Computed values

According to r²SCAN, AuCIrLa₂ (P4/mmm) has an unscreened Drude plasma energy of 4.54 eV, a lowest principal unscreened plasma frequency of 4.27 eV, a lowest bulk plasmon energy of 8.25 eV, a −ε′/ε″ (633 nm) of 0.31, a solar absorptance α_s (opaque) of 47 % and a luminous transmittance of a 10 nm thick film of 38 %.
At the r²SCAN level, AlGd₃O (Pm3̄m) shows an unscreened Drude plasma energy of 1.77 eV, a lowest bulk plasmon energy of 9.22 eV, a −ε′/ε″ (633 nm) of 0.32, a solar absorptance α_s (opaque) of 44 %, a luminous transmittance of a 10 nm thick film of 26 % and a mean imaginary dielectric constant ε₂ due to interband transitions at wavelengths of 800 to 2500 nm of 30.